Simulation summary

Crystal & Space group & System & Functional & Remark & E_form [eV/atom] \\
\hline
ordered Ga₀.₂₅Al₀.₇₅P₀.₇₅As₀.₂₅ & Pm & - & r2SCAN meta-GGA & - & -0.66 \\
ordered Ga₀.₃₇₅Al₀.₆₂₅As₀.₃₇₅Sb₀.₆₂₅ & R3m & - & PET-OMat-S (machine-learned potential) & - & -0.22 \\
NaFeF₆ & R3̄ & - & DFT (PBEsol) & - & -2.05 \\
MgCd2Zn6 & C2/m & - & HSE06 hybrid DFT & doubtful: it includes the strain energy of another functional's geometry & 0.05 \\
HfZr₄C₄N & I4/mmm & - & SCAN & doubtful: it includes the strain energy of another functional's geometry & -1.27 \\
SrCa₂PbTe₄ & P2/m & - & WC & - & -1.41 \\
HfSi₃S₈ & C2/m & - & DFT-LDA & doubtful: it includes the strain energy of another functional's geometry & -0.74 \\
Fe₂AgIn₃ & P4/mmm & - & optPBE-vdW & - & 0.27 \\
ordered Hg₀.₅Cd₀.₅S₀.₅Te₀.₂₅Se₀.₂₅ & P1 & - & PET-OMAD-S (machine-learned potential) & - & -0.34 \\
Nb₃CrAl₂Ge₂ & P3m1 & - & DFT-LDA & not the ground state; doubtful: it includes the strain energy of another functional's geometry & -0.06 \\
HfZrVS₆ & R3 & - & MACE-MPA-0 (machine-learned potential) & doubtful: it includes the strain energy of another functional's geometry & -1.25 \\
CrMoP₂ & P6̄m2 & ordering with P6̄m2 symmetry, 19% of pairs unlike & HSE06 hybrid DFT & doubtful: it includes the strain energy of another functional's geometry & -0.38 \\
Ga4Al3P2As5 & Imm2 & - & OFR2 & doubtful: it includes the strain energy of another functional's geometry & -0.47 \\
Al₅WCo₄ & P4/mmm & - & r2SCAN meta-GGA & - & -0.40 \\
SnPTe3 & P21/m & - & rev-vdW-DF2 & - & -0.01 \\
ordered Sr₁.₅Ca₁.₅As₂Bi & P6̄2m & - & MS-B86bl & - & -0.99 \\
C₆H₁₈N₈O₆S₂ & P1̄ & - & MACE-MPA-0+D3(BJ) (machine-learned potential) & - & -0.69 \\
NiPdSi₂ & P4mm & - & MACE-MPA-0 (machine-learned potential) & - & -0.42 \\
CaTiBr₅ & C2/c & - & DFT-LDA & doubtful: it includes the strain energy of another functional's geometry & -1.75 \\
MoNb₂Se₃Te₃ & P3m1 & - & rev-vdW-DF2 & - & -0.52 \\
Ca₂MgCu₂ & Immm & - & r2SCAN meta-GGA & - & -0.10 \\
WCrNi₆ & Pmm2 & - & r2SCAN meta-GGA & - & -0.02 \\
Sr₃MoS₆ & C2/m & - & vdW-DF3-opt2 & doubtful: it includes the strain energy of another functional's geometry & -1.44 \\
Ga₂Al₂NP₃ & Cm & - & r2SCAN meta-GGA & - & -0.63 \\